* corundum (Al2O3), Zn_Al–H_i, charge +1, spin 1/2, about C1 symmetry, nucleus: Al with 6 O at 1.83 to 2.11 Å, 1.98 Å from the atom with the most spin: HSE06 (remark: the isotropic part lacks core polarization) isotropic hyperfine parameter a for ²⁷Al -12.5 MHz, ²⁷Al dipolar hyperfine coupling b (A∥ = a_iso + 2b) 0.88 MHz
* w-AlN, Y_Al, charge +1, spin 1/2, about Cs symmetry, nucleus: Al with 4 N at 1.85 to 1.96 Å, 1.96 Å from the atom with the most spin: PBEsol on HSE06 geometries (remark: the isotropic part lacks core polarization) isotropic hyperfine parameter a for ²⁷Al -12.8 MHz, ²⁷Al dipolar hyperfine coupling b (A∥ = a_iso + 2b) 0.55 MHz